compound	case	theory	remark	result
reaction [TiCl2(H2O)4]²⁺(aq) + Cl⁻(aq) ⇌ [TiCl3(H2O)3]⁺(aq) + H2O	-	ωB97M-V/SMD//B3LYP-D4 with 12 explicit outer waters	this method missed its lab check; the method's mean absolute error on like measurements is 1.8 log units	lg K for complex formation at 25 °C 2.1; standard Gibbs free energy of reaction at 25 °C -12.0 kJ/mol
equilibrium [FeCl2(H2O)4](aq) + Cl⁻(aq) ⇌ [FeCl3(H2O)3]⁻(aq) + H2O	-	r²SCAN-D4/SMD//B3LYP-D4 with 12 explicit outer waters	the same calculation in ωB97M-V/SMD missed its lab check; the method's mean absolute error on like measurements is 1.9 log units	lg K for complex formation at 25 °C -2.1
reaction [Co(C2O4)(H2O)4] + C2O4²⁻ ⇌ [Co(C2O4)2(H2O)2]²⁻ + 2 H2O in aqueous solution	ligand, in any protonation state: oxalate	LC-ωPBE-D3(BJ)/SMD//B3LYP-D4 with no outer waters	the same calculation in ωB97M-V/SMD missed its lab check; the method's mean absolute error on like measurements is 8.8 log units	lg K for complex formation at 25 °C 10.1
aqueous complexation reaction [Cu(H2O)6]2+ + C2H3N3 = [Cu(C2H3N3)(H2O)5]2+ + H2O	ligand, in any protonation state: 1,2,3-triazole	ωB97M-V/SMD//B3LYP-D4 with no outer waters	this method missed its lab check; the method's mean absolute error on like measurements is 8.1 log units	lg K for complex formation at 25 °C 3.5; standard Gibbs free energy of reaction at 25 °C -19.8 kJ/mol
solution-phase equilibrium C2H2N3⁻ + [Fe(H2O)6]²⁺ ⇌ [Fe(C2H2N3)(H2O)5]⁺ + H2O (solvent: water)	ligand, in any protonation state: 1,2,4-triazole	r²SCAN-D4/SMD//B3LYP-D4 with no outer waters	the same calculation in ωB97M-V/SMD missed its lab check; the method's mean absolute error on like measurements is 8.8 log units	lg K for complex formation at 25 °C 9.1
solution-phase equilibrium C3H3N2⁻ + [Pt(H2O)4]²⁺ ⇌ [Pt(C3H4N2)(OH)(H2O)2]⁺ + H2O (solvent: water)	ligand, in any protonation state: imidazole	ωB97M-V/SMD//B3LYP-D4 with 12 explicit outer waters	this method missed its lab check; the method's mean absolute error on like measurements is 1.8 log units	lg K for complex formation at 25 °C 26.0; standard Gibbs free energy of reaction at 25 °C -148.5 kJ/mol
reaction [ScF(H2O)5]²⁺(aq) + F⁻(aq) ⇌ [ScF2(H2O)4]⁺(aq) + H2O	-	PBE0-D3(BJ)/SMD//B3LYP-D4 with no outer waters	the same calculation in ωB97M-V/SMD missed its lab check; the method's mean absolute error on like measurements is 8.8 log units	lg K for complex formation at 25 °C 21.8
the aqueous equilibrium [Ru(H2O)6]²⁺ + CH2N5⁻ ⇌ [Ru(CH2N5)(H2O)5]⁺ + H2O	ligand, in any protonation state: 5-aminotetrazolate	ωB97M-V/SMD//B3LYP-D4 with no outer waters	this method missed its lab check; the method's mean absolute error on like measurements is 8.1 log units	lg K for complex formation at 25 °C 12.6; standard Gibbs free energy of reaction at 25 °C -72.1 kJ/mol
Cu(H2O)4+ + CH4N2O = Cu(CH4N2O)(H2O)2+ + 2 H2O (in water)	ligand, in any protonation state: urea	LC-ωPBE-D3(BJ)/SMD//B3LYP-D4 with no outer waters	the same calculation in ωB97M-V/SMD missed its lab check; the method's mean absolute error on like measurements is 8.8 log units	lg K for complex formation at 25 °C 2.2
aqueous equilibrium [ZnF3(H2O)2]⁻ + F⁻ ⇌ [ZnF4]²⁻ + 2 H2O	-	PBE0-D3(BJ)/SMD//B3LYP-D4 with 12 explicit outer waters	the same calculation in ωB97M-V/SMD missed its lab check; the method's mean absolute error on like measurements is 2.2 log units	lg K for complex formation at 25 °C -2.2
Cu(C2H3O2)(H2O)5+ + C2H3O2- = Cu(C2H3O2)2(H2O)3 + 2 H2O (in aqueous solution)	ligand, in any protonation state: acetate	ωB97M-V/SMD//B3LYP-D4 with no outer waters	this method missed its lab check; the method's mean absolute error on like measurements is 8.1 log units	lg K for complex formation at 25 °C 7.5; standard Gibbs free energy of reaction at 25 °C -43.1 kJ/mol
[Fe(H2O)6]³⁺(aq) + C4H5NO4²⁻(aq) ⇌ [Fe(C4H5NO4)(H2O)3]⁺(aq) + 3 H2O	ligand, in any protonation state: iminodiacetate	r²SCAN-D4/SMD//B3LYP-D4 with no outer waters	the same calculation in ωB97M-V/SMD missed its lab check; the method's mean absolute error on like measurements is 8.8 log units	lg K for complex formation at 25 °C 36.9